First-principles data

TaWS2Se2, Se-site Br (Br_Se) (next to 1 Ta and 2 W) in a sheet, 1/12 substitution
functional: PET-OMAD-S (machine-learned potential)
substitution energy E_sub: -0.01 eV

hawleyite (CdS), Cd-site Be (Be_Cd), 1/16 substitution
functional: DFT-PBEsol
substitution energy E_sub: -0.53 eV

AgAl6 (R-3m), Cd substituting for Ag, 1 in 4
functional: PET-OMat-S (machine-learned potential)
substitution energy E_sub: 0.43 eV

D024 TiPd3 (P63/mmc), Sb substituting for Pd (site 2 of 2), 1 in 36
functional: PET-OMat-S (machine-learned potential)
substitution energy E_sub: 0.91 eV

In4Ga3As7 (Cm), In-site Pb (Pb_In) (site 3 of 4), 1/12 substitution
functional: r2SCAN+rVV10
remark: doubtful: it includes the strain energy of another functional's geometry
substitution energy E_sub: 1.34 eV

Zr4GaPN2 (P-6m2), N-site C (C_N), 1/8 substitution
functional: DFT-r2SCAN
substitution energy E_sub: 1.26 eV

Pd2Ag7 (P-62m), In substituting for Ag (13-fold site), 1 in 21
functional: DFT-r2SCAN
remark: doubtful
substitution energy E_sub: -0.71 eV

CsLaTe2 (R-3m), Te-site P (P_Te), 1/14 substitution
functional: DFT (LDA)
remark: doubtful: it includes the strain energy of another functional's geometry
substitution energy E_sub: 2.30 eV

Cd6SeTe5 (P1), Se-site I (I_Se), 1/4 substitution
functional: DFT-PBEsol
substitution energy E_sub: 0.73 eV

triclinic La2W2O9, W-site As (As_W) (5-fold site), 1/4 substitution
functional: DFT-r2SCAN
remark: doubtful: two programs disagree under PBEsol
substitution energy E_sub: 5.53 eV

Lu4NiGa12 (Im-3m), Hf substituting for Lu, 1 in 8
functional: r2SCAN+rVV10
remark: doubtful: it includes the strain energy of another functional's geometry
substitution energy E_sub: 0.96 eV

TiS (P-6m2), Ti-site Re (Re_Ti), 1/18 substitution
functional: SCAN+rVV10
remark: doubtful: it includes the strain energy of another functional's geometry
substitution energy E_sub: 4.28 eV

beta′-Mg9Si5, Si-site Bi (Bi_Si) (site 3 of 3), 1/10 substitution
functional: rSCAN
remark: doubtful: it includes the strain energy of another functional's geometry
substitution energy E_sub: 0.15 eV

Cu2AlTeSe2 (Cm), Te-site N (N_Te), 1/6 substitution
functional: DFT-HSE06
remark: doubtful: it includes the strain energy of another functional's geometry
substitution energy E_sub: 1.91 eV

Mg2Si2P3As (C2), Te substituting for As, 1 in 8
functional: PET-OMAD-S (machine-learned potential)
substitution energy E_sub: 0.23 eV

CaZn3Al (I4mm), Zn-site In (In_Zn) (4-fold site), 1/15 substitution
functional: AM05
remark: doubtful: it includes the strain energy of another functional's geometry
substitution energy E_sub: -0.17 eV